| formula | system | theory | rise of the AlF (at 103 fs) [Å] | rise of the AlF (at 129.15 fs) [Å] |
|---|---|---|---|---|
| initially clean Al(110) with 13.3 F atoms added per nm² | recoil ejection of AlF from the surface, single trajectory, E_recoil = 12.36 eV, whole-group kick of AlF (shared ligands counted) outward along the normal, 1 Al-Al + 5 Al-F + 1 F-Al anchoring bonds, Al depth 2.37 Å below the highest atom, 0.90 nm² cell at 0 K | r2SCAN molecular dynamics | 3.56 | 4.03 |